DFT results

ωB97M-V/SMD//B3LYP-D4 predicts that the aqueous cleavage of the Hf-O bond of Hf(OH)3-OHf(OH)3 (a cluster model of HfO2) by HF2⁻ (3 further explicit waters, etchant at 1 mol/L, a path on which the metal first binds the new group) (remark: this method missed its lab check; the change with temperature is unreliable; the metal has fewer neighbors than in many solids, so may react far more easily than its film; the metal may hold too few waters; ωB97M-V's barriers on metals are below measured ones; forms with a further bridge, which can be much lower, were left out) has a Δ‡G at 80 °C (greatest increase from the reactants or any preceding local minimum) of 60.4 kJ/mol and a log10 of the reaction rate per bond in 1/s from the Eyring equation at 80 °C with 1 M etchant of 3.9.
RPBE on r2SCAN geometries predicts that Cd in solid solution in MoC (space group P-6m2) (chemical-potential range limited by precipitation of the pure elements or by vacancies forming spontaneously, without other compounds as competing phases) (remark: the same calculation in r2SCAN missed its lab check) has an activation energy for Mo-vacancy-mediated diffusion at equilibrium under Mo-rich conditions, referenced to the most stable site of 8.27 eV and an activation energy for Mo-vacancy-mediated diffusion at equilibrium under C-rich conditions, referenced to the most stable site of 7.91 eV.
optB88-vdW//rev-vdW-DF2 predicts that SiFI3 adsorbed on the Si-terminated HfSi(210) surface (b < c < a) (remark: the same calculation in rev-vdW-DF2 missed its lab check on binding energies; an adsorbate has partly split; some starts fell apart, so it may be short-lived) has an adsorption Gibbs free energy ΔG_ads(T, p) at T = 200 °C and p = 10 Pa, harmonic approximation of -1.62 eV, an adsorption Gibbs free energy ΔG_ads(T, p) at T = 300 °C and p = 10 Pa, harmonic approximation of -1.36 eV and an adsorption Gibbs free energy ΔG_ads(T, p) at T = 400 °C and p = 10 Pa, harmonic approximation of -1.12 eV.
PBEsol ΔSCF on r2SCAN+rVV10 geometries gives a surface Hf atom (bonded to 6 O, and to O of the adsorbate; 1.1 Å below the adsorbate-free surface's top heavy atom) beside the adsorbed product of the step O-HfCl3* + H2O → O-HfCl2(OH)* + HCl (earlier: HfCl4 binds at O-H and loses Cl as HCl) on hydroxylated monoclinic HfO2 (001) facet with 7.6 μ-OH groups per nm² (surface coverage 0.95 nm⁻²) (remark: its lab check passed, but had no case like this; the product may have lower forms; less sure for a transition metal in a compound) a ΔEB(Hf 4f7/2) relative to the substrate line of 0.23 eV.